[r2SCAN] Sm2Mn3Sb4S12 (space group P-1): antiferromagnetic ordering temperature in the absence of 4f moments = 59 K, min. magnon speed = 0.99 km/s
[r2SCAN] ErCr4Al8 (space group I4/mmm): antiferromagnetic ordering temperature in the absence of 4f moments = 1700 K, spin-wave velocity along the fastest direction = 130 km/s